Calculations on ZnCdHg₂Te₄ [P4̄2m] with r2SCAN yield an electron band mass of 0.03 m0.

With r2SCAN, we obtain for Mg₂PbSnS₄ [P2/m] (remark: doubtful) an electron band mass of 0.33 m0.

Calculations on Y₂NbVO₈ [I4̄] with r2SCAN (remark: doubtful) yield an electron band mass of 3.48 m0.

With GAM, we obtain for GaAl₄Sb₅ [R3m] an electron band mass of 0.04 m0.

With r2SCAN, we obtain for Al5Bi2AsSe3 [Pmm2] an electron band mass of 0.17 m0.

Calculations on KNaCuAs [Ama2] with r2SCAN yield an electron band mass of 0.53 m0.

With HSE06, we obtain for Ca2Cd3ZnO6 [C2] an electron band mass of 0.38 m0.

With MS-PBEl, we obtain for Ag₂ZnSiSe₂S₂ [C2] an electron band mass of 0.17 m0.

With HSE06, we obtain for CaGeIn₄O₈ [R3m] an electron band mass of 1.16 m0.

With SOGGA, we obtain for YSbO₄ [I4₁/amd] an electron band mass of 0.39 m0.

With HSE06, we obtain for Al₂NP [R3m] an electron band mass of 0.22 m0.

With r2SCAN+D3(BJ), we obtain for Ba₂PdO₄ [Cmmm] an electron band mass of 2.85 m0.

Calculations on Ag₂InBS₄ [I4̄] with r2SCAN yield an electron band mass of 0.20 m0.

Calculations on Ba2Al3GaO8 [P1] with PBEsol yield an electron band mass of 0.41 m0.

Calculations on AsSeI [P3m1] with HLE16 yield an electron band mass of 2.27 m0.

Calculations on HfPbGe2O8 [Cmmm] with r2SCAN yield an electron band mass of 0.27 m0.

Calculations on SrBaNBr [R-3m] with r2SCAN yield an electron band mass of 0.57 m0.

With HLE17, we obtain for Sr₂CaBN₃ [P4/mmm] an electron band mass of 0.39 m0.

Calculations on LaYIn₂O₆ [Pmn2₁] with r2SCAN yield an electron band mass of 0.42 m0.

Calculations on CaHg₂Cd₂S₅ [Imm2] with r2SCAN-L yield an electron band mass of 0.16 m0.

Calculations on Mg₂S₃O [P2₁] with r2SCAN yield an electron band mass of 1.19 m0.

Calculations on Ag₂ZnGeSe₂S₂ [C2] with TASK yield an electron band mass of 0.20 m0.

Calculations on Ba₃NAs [P6₃/mmc] with optPBE-vdW yield an electron band mass of 0.35 m0.

Calculations on K₂Ag₂ZrS₄ [C222] with LDA yield an electron band mass of 0.37 m0.

With r2SCAN, we obtain for yttrium niobate (YNbO₄) [I4₁/amd] an electron band mass of 1.03 m0.

Calculations on In₂GaAuO₆ [P1̄] with PBEsol yield an electron band mass of 0.22 m0.

With LDA, we obtain for CsAgH2I4 [I422] an electron band mass of 0.17 m0.

Calculations on PbLaAgSeTe2 [Cmcm] with BLYP yield an electron band mass of 0.31 m0.

With r2SCAN, we obtain for Cs₂Li₄BrCl₅ [I4̄2m] an electron band mass of 0.71 m0.

Calculations on Ga₄Al₃P₃Sb₄ [R3m] with HISS yield an electron band mass of 0.12 m0.

With PBEsol, we obtain for Ag₂CdSiS₂Se₂ [Fmm2] an electron band mass of 0.11 m0.

With PBEsol, we obtain for Y₃BiO₄Se₂ [Amm2] (remark: doubtful) an electron band mass of 0.93 m0.